When P substituting for C (next to 2 Nb, 2 Ta and 2 Ti) in NbTaTi2C4 [I4/mmm] (1 in every 16 substituted) is calculated with LDA, the density of states within about 0.4 eV of the Fermi energy is 0.306 states/eV per atom. When a neutral Nb vacancy in InV4Nb [F-43m] (supercell of 24 atoms) is calculated with HISS, the density of states within about 0.4 eV of the Fermi energy is 0.680 states/eV per atom. We ran HSE06 on C substituting for B in AlTaB [C2/c] (1 in every 10 substituted) and found that its density of states within about 0.4 eV of the Fermi energy is 0.255 states/eV per atom. When a neutral Nb vacancy (3-fold site) in Nb2Zr2C3 [R3m] (supercell of 28 atoms) is calculated with vdW-DF3-opt1, the density of states within about 0.4 eV of the Fermi energy is 0.451 states/eV per atom.